When tetragonal GeCl2 (space group No. 92) is calculated with HSE, the calculated minimum direct band gap is 3.23 eV. We ran r2SCAN+rVV10 on SrAuSeF (space group Cmme) and found that its calculated minimum direct band gap is 1.57 eV. When tetragonal Na2HgI4 (space group No. 115) is calculated with HSE, the calculated minimum direct band gap is 2.16 eV, the mass density is 3.93 g/cc and the formation energy ΔEcp relative to the most competing phases is 113 meV/atom. When monoclinic Cs2ZnSiTe4 (space group No. 5) is calculated with HSE, the calculated minimum direct band gap is 2.52 eV. When trigonal K2S2O6 (space group No. 150) is calculated with HSE, the calculated minimum direct band gap is 7.03 eV. When orthorhombic BaGaSbO (space group No. 31) is calculated with HSE, the calculated minimum direct band gap is 1.60 eV and the calculated band-gap energy (incl. SOC) is 1.50 eV. We ran HSE on tetragonal SrO2 (space group No. 139) and found that its calculated minimum direct band gap is 4.68 eV. When rhombohedral CaUO4 is calculated with HSE, the calculated minimum direct band gap is 4.13 eV. When SiClF2 (space group P-1) is calculated with r2SCAN+rVV10, the calculated minimum direct band gap is 2.22 eV. We ran HSE on dolomite-type SrSn(BO3)2 (space group R-3) and found that its calculated minimum direct band gap is 6.33 eV, its mass density is 4.51 g/cc and its formation energy ΔEcp relative to the most competing phases is -20 meV/atom. We ran HSE on monoclinic Pb2(NO3)F3 (space group No. 8) and found that its calculated minimum direct band gap is 4.97 eV. We ran r2SCAN+rVV10 on cubic As2O3Te2Cl8 (space group No. 215) and found that its calculated minimum direct band gap is 2.87 eV. We ran HSE on monoclinic Cs2Li2ZrPo4 (space group No. 12) and found that its calculated minimum direct band gap is 0.74 eV. When orthorhombic RbAlGeO4 (space group No. 33) is calculated with r²SCAN, the calculated minimum direct band gap is 4.50 eV. When rhombohedral HgTiO3 (space group No. 167) is calculated with HSE, the calculated minimum direct band gap is 2.79 eV and the calculated band-gap energy (incl. SOC) is 2.73 eV. We ran HSE on rhombohedral BaHf2SnO6 (space group No. 160) and found that its calculated minimum direct band gap is 4.57 eV.